{"formula": "OH-terminated a-SiO2, 4.1 OH/nm²", "case": "etch step (*O)2SiF2 + HF(g) → (*O)SiF3 + *OH (HF breaking the Si-O back bond; once the site has reacted with 1 HF), one Si at the site coordinated before the step to F at 1.57 and 1.57 Å and O at 1.61 and 1.61 Å, 1.45 nm² simulation cell", "xc": "transition-state theory on r2SCAN+rVV10", "remark": "this method missed its lab check on barriers; one patch of a glass that a learned potential made; one site of one small amorphous model; the surface is metastable, as it has a lower form", "base-10 logarithm of the forward rate per unoccupied site in s⁻¹, from the gas at 1 Torr, 250 °C": -4.4, "base-10 logarithm of the forward rate per unoccupied site in s⁻¹, from the gas at 1 Torr, 600 °C": -1.7, "log10 k (k in s⁻¹) at 25 °C, starting from the adsorbed state": -11.1, "log10 k (k in s⁻¹) at 250 °C, starting from the adsorbed state": -1.0, "log10 k (k in s⁻¹) at 600 °C, starting from the adsorbed state": 4.4}
{"formula": "dimer-reconstructed Si(100)-(2×1) surface with each dimer atom capped by one Cl", "case": "etch step (*Si)2(*SiCl)Si• + CH3Cl(g) → (*Si)2(*SiCl)SiCl + CH3(g) (the dangling bond taking Cl from CH3Cl), lateral cell area of 1.18 nm²", "xc": "transition-state theory on rev-vdW-DF2//r2SCAN+rVV10", "remark": "r2SCAN+rVV10 missed its lab check on barriers; semilocal DFT tends to lower or remove radicals' barriers", "base-10 logarithm of the forward rate per unoccupied site in s⁻¹, from the gas at 1 Torr, 25 °C": 3.7, "base-10 logarithm of the forward rate per unoccupied site in s⁻¹, from the gas at 1 Torr, 250 °C": 3.4, "base-10 logarithm of the forward rate per unoccupied site in s⁻¹, from the gas at 1 Torr, 600 °C": 3.4, "log10 k (k in s⁻¹) at 25 °C, starting from the adsorbed state": 9.5, "log10 k (k in s⁻¹) at 250 °C, starting from the adsorbed state": 10.7, "log10 k (k in s⁻¹) at 600 °C, starting from the adsorbed state": 11.4}